| Formula | Theory | Remark | Result |
|---|---|---|---|
| a-Al0.7B0.3O1.5/4H-SiC stack | r2SCAN with hybrid band edges | a learned potential made the glass | hole barrier 3.363 eV |
| a-HfSiO4–crystalline NbTiC2 interface | r2SCAN with HSE06 band edges | a learned potential made the glass; doubtful | hole barrier 4.349 eV |
| Mn3Pt on amorphous Al2O3 | r2SCAN with HSE06 band edges | a learned potential made the glass; doubtful | hole barrier 3.924 eV |
| HfTa on amorphous SiO2 | r2SCAN with HSE06 band edges | a learned potential made the glass; doubtful | hole barrier 5.435 eV |
| 1L-BiOCl contacted by Ni(111) | r2SCAN+rVV10 with HSE06 band edges | this method failed a lab check: a barrier's change between two contacts, against spectra | hole barrier 3.854 eV |
| crystalline Mo3Zn on amorphous ZrO2 with 4.5 O/nm² between them | r2SCAN with HSE06 band edges | a learned potential made the glass; doubtful | hole barrier 3.574 eV |
| a-Al0.8La0.2O1.09N0.27/4H-SiC stack | r2SCAN with hybrid band edges | a learned potential made the glass | hole barrier 1.295 eV |
| a-Ca0.7La0.3O1.15/GaN stack | r2SCAN with hybrid band edges | a learned potential made the glass | hole barrier 0.518 eV |
| 1L-PbI2 contacted by Cu(111) | r2SCAN+rVV10 with HSE06 band edges | this method failed a lab check: a barrier's change between two contacts, against spectra | hole barrier 2.704 eV |
| a-HfO2–Al3Mn interface | r2SCAN with HSE06 band edges | a learned potential made the glass; doubtful | hole barrier 4.478 eV |
| crystalline W3Ru on amorphous ZrO2 with 4.5 O/nm² between them | r2SCAN with HSE06 band edges | a learned potential made the glass; doubtful | hole barrier 3.42 eV |
| AlZn on amorphous SiO2 | r2SCAN with HSE06 band edges | a learned potential made the glass; doubtful | hole barrier 5.553 eV |
| a-Ca0.8Sc0.2O1.1/GaN stack | r2SCAN with hybrid band edges | a learned potential made the glass | hole barrier 0.86 eV |
| amorphous Hf0.6Ti0.4O2 on 4H-SiC | r2SCAN with hybrid band edges | a learned potential made the glass | hole barrier 1.967 eV |
| monolayer BiOCl on Co(0001) | r2SCAN+rVV10 with HSE06 band edges | this method failed a lab check: a barrier's change between two contacts, against spectra | hole barrier 3.823 eV |
| a-HfSiO4–BiRe interface | r2SCAN with HSE06 band edges | a learned potential made the glass; doubtful | hole barrier 4.479 eV |
| a-Dy0.6Al0.4O1.5/4H-SiC stack | r2SCAN with hybrid band edges | a learned potential made the glass; 4f levels left out | hole barrier 2.531 eV |
| crystalline TaAlC2 on amorphous ZrO2 with 2 O/nm² between them | r2SCAN with HSE06 band edges | a learned potential made the glass; doubtful | hole barrier 4.316 eV |
| amorphous Hf0.7Sn0.3O2 on 4H-SiC | r2SCAN with hybrid band edges | a learned potential made the glass | hole barrier 1.957 eV |
| Ni3Ru on amorphous Al2O3 | r2SCAN with HSE06 band edges | a learned potential made the glass; doubtful | hole barrier 3.869 eV |
| amorphous Sr0.9Si0.1O1.1 on 4H-SiC | r2SCAN with hybrid band edges | a learned potential made the glass | hole barrier 1.757 eV |
| a-ZrO2–crystalline Nb3MoN4 interface, with 4.5 O/nm² at the interface | r2SCAN with HSE06 band edges | a learned potential made the glass; doubtful | hole barrier 3.244 eV |
| a-HfO2–crystalline Ta3Lu interface | r2SCAN with HSE06 band edges | a learned potential made the glass; doubtful | hole barrier 4.386 eV |
| a-SiO2/AlGaN (Al content 25%) (0001) stack | r2SCAN with dielectric-dependent hybrid r2SCAN band edges | a learned potential made the glass; this method missed its lab check | hole barrier 1.92 eV; photoemission threshold 7.74 eV |